First-principles data

According to DFT-r2SCAN, LiICl₂ (R-3m) (remark: doubtful: it relaxed to a cell whose proportions differ from the given one's by over 8%) has a directionally averaged hole effective mass (harmonic mean) of 1.663 m_e.
According to DFT-r2SCAN, Li2HgGeS2Se2 (C2) (remark: doubtful) has a directionally averaged hole effective mass (harmonic mean) of 0.501 m_e.
According to r2SCAN+D3(BJ), P2S3 (Pnma) has a directionally averaged hole effective mass (harmonic mean) of 0.619 m_e.
According to DFT-r2SCAN, Pb₄SnSTe₄ (R3m) has a directionally averaged hole effective mass (harmonic mean) of 0.165 m_e.
At the DFT-PBEsol level, CsLi₂SeCl (I4mm) (remark: doubtful) shows a directionally averaged hole effective mass (harmonic mean) of 1.558 m_e.
At the SCAN level, CsZnP (P6₃/mmc) shows a directionally averaged hole effective mass (harmonic mean) of 0.215 m_e.
At the DFT-r2SCAN level, Ga₂Al₂As₃Sb (Cmm2) shows a directionally averaged hole effective mass (harmonic mean) of 0.170 m_e, a Voigt–Reuss–Hill shear modulus of 41.76 GPa, a Young's modulus E in the Hill approximation of 104.0 GPa, an isotropic Poisson ratio (VRH) of 0.245 and a Vickers hardness (empirical model) of 6.306 GPa.
According to optPBE-vdW, InGa₃BP₅ (R3m) (remark: doubtful: the gap is so narrow that the bands may be inverted) has a directionally averaged hole effective mass (harmonic mean) of 0.248 m_e.
According to GLLB-SC, ZnHfN₂ (I-42d) (remark: doubtful) has a directionally averaged hole effective mass (harmonic mean) of 1.550 m_e.
At the TASK level, Ba₂AuP (R3m) (remark: doubtful) shows a directionally averaged hole effective mass (harmonic mean) of 4.573 m_e.
According to mBEEF, RbNaCdTe₂ (I-4m2) has a directionally averaged hole effective mass (harmonic mean) of 0.573 m_e.
At the DFT-r2SCAN level, CuAu-ordered copper gallium sulfide (P-4m2) shows a directionally averaged hole effective mass (harmonic mean) of 0.431 m_e, a Voigt–Reuss–Hill shear modulus of 38.62 GPa, a Young's modulus E in the Hill approximation of 100.9 GPa, a c11 of 150.9 GPa, a c12 of 41.68 GPa and a c13 of 69.89 GPa. In the lab, CuGaS2 (chalcopyrite, I-42d) shows a hole mass of 0.69 m_e.
According to DFT-PBEsol, Cs₃KTe₂ (P-4m2) has a directionally averaged hole effective mass (harmonic mean) of 1.735 m_e, a Voigt–Reuss–Hill shear modulus of 4.37 GPa, a Young's modulus E in the Hill approximation of 11.68 GPa, a c11 of 17.57 GPa and a c12 of 10.05 GPa.
At the MS0 level, Cs2SrCaBr6 (Fm-3m) (remark: doubtful) shows a directionally averaged hole effective mass (harmonic mean) of 1.659 m_e.
According to DFT-r2SCAN, TiSiC2 (Cm) has a directionally averaged hole effective mass (harmonic mean) of 1.518 m_e.
At the WC level, CdZn₃S₂Se₂ (Amm2) shows a directionally averaged hole effective mass (harmonic mean) of 0.278 m_e.